{"compound": "Co8AlB3", "space_group": "P422", "method": "r2SCAN meta-GGA", "total magnetic moment per atom [μ_B/atom]": 0.91}
{"compound": "PbTiO3", "space_group": "P21/m", "system": "neutral O vacancy (2-fold site), 30-atom cell, from the pure elements", "method": "r2SCAN meta-GGA", "E_form [eV]": 4.77}
{"compound": "ordered Ta0.5Nb0.5C", "space_group": "R3m", "system": "neutral carbon vacancy defect (site 2 of 2), 28-atom cell, from the pure elements", "method": "PET-OMAD-S (machine-learned potential)", "E_form [eV]": 1.47}
{"compound": "L21 Co2MnGa", "system": "manganese-site cadmium, 1 in 8", "method": "r2SCAN meta-GGA", "remark": "doubtful", "total spin moment per cell [Bohr magnetons]": 34.61}
{"compound": "HfScAl3", "space_group": "C2", "method": "PET-OMat-S (machine-learned potential)", "Debye temperature from elastic wave velocities [K]": 400.0}
{"compound": "L10 AuCu", "space_group": "P4/mmm", "system": "gold-site molybdenum, 1 in 16", "method": "r2SCAN+rVV10", "substitution energy E_sub [eV]": 1.70}
{"compound": "cubic TiAl3", "method": "BLYP", "average DOS within approximately ±0.4 eV of the Fermi level [states/eV per atom]": 0.548}
{"compound": "Hf2Zr2N3", "space_group": "C2/m", "system": "(001) surface, 10.8 Å film", "method": "HSE12s+SOC", "remark": "doubtful: it includes the strain energy of another functional's geometry", "surface energy σ [J m⁻²]": 2.02}
{"compound": "InGaNAs(11-20) surface", "space_group": "P3m1", "system": "3.8 Å film", "method": "DFT (PBEsol)", "electron affinity χ [eV]": 3.61}
{"compound": "SeS", "space_group": "P212121", "method": "rVV10", "theoretical maximum bandgap in the neighbourhood of the Fermi energy [eV]": 1.035, "theoretical E_gap (HOMO-LUMO) [eV]": 1.035}
{"compound": "Ti2NiB2", "space_group": "P4/mbm", "system": "nickel-site palladium, 1 in 8", "method": "HSE06 hybrid DFT", "remark": "doubtful: it includes the strain energy of another functional's geometry", "substitution energy E_sub [eV]": 0.08}
{"compound": "LaYPt2(010) surface", "space_group": "Amm2", "system": "7.6 Å film", "method": "DFT (PBEsol)", "average DOS within approximately ±0.2 eV of the Fermi level [states/eV per atom]": 0.722}
{"compound": "HfPdAs(10-10) surface", "space_group": "P-62m", "system": "23.0 Å film", "method": "DFT (PBEsol)", "theoretical energy gap [eV]": 0.00}
{"compound": "LiGeBiTe3", "space_group": "P3m1", "method": "r2SCAN meta-GGA", "ΔH_f [eV atom⁻¹]": -0.40}
{"compound": "Zn7S2Se5", "space_group": "Cm", "method": "DFT (PBEsol)", "theoretical maximum bandgap in the neighbourhood of the Fermi energy [eV]": 1.269, "theoretical E_gap (HOMO-LUMO) [eV]": 1.269}
{"compound": "Rh2NiGe(110) surface", "space_group": "Fm-3m", "system": "4.2 Å film", "method": "DFT (PBEsol)", "total magnetic moment per atom [μ_B/atom]": 0.38}
{"compound": "Nb2MoGa2(100) surface", "space_group": "P4/mbm", "system": "6.7 Å film", "method": "HSE06 hybrid DFT", "theoretical energy gap [eV]": 0.00}
{"compound": "Ba7Al10", "space_group": "R-3m", "system": "aluminum-site zinc (site 2 of 3), 1 in 20", "method": "r2SCAN meta-GGA", "substitution energy E_sub [eV]": 0.20}
{"compound": "Pb4S3Se", "space_group": "Pmmm", "method": "DFT-LDA", "theoretical E_gap (HOMO-LUMO) [eV]": 0.144}
{"compound": "BaIn2Te4", "space_group": "P4/nbm", "method": "DFT (PBEsol)", "Debye temperature from elastic wave velocities [K]": 150.2}
{"compound": "ZrAu3", "space_group": "Pmmn", "method": "mBEEF", "theoretical energy gap [eV]": 0.00}
{"compound": "Rb2CdCl2Br2", "space_group": "I4/mmm", "method": "HSE06 hybrid DFT", "theoretical maximum bandgap in the neighbourhood of the Fermi energy [eV]": 4.075, "theoretical E_gap (HOMO-LUMO) [eV]": 4.075}
{"compound": "AuSn2", "space_group": "C2/c", "system": "Bi substituting for Sn, 1 in 16", "method": "r2SCAN+D3(BJ)-ATM", "average DOS within approximately ±0.4 eV of the Fermi level [states/eV per atom]": 0.411}
{"compound": "Mg3Al2Pb10S15", "space_group": "Cm", "system": "far pair", "method": "HSE06 hybrid DFT", "remark": "doubtful: it includes the strain energy of another functional's geometry", "pair interaction energy (negative = attractive) [eV]": -0.147}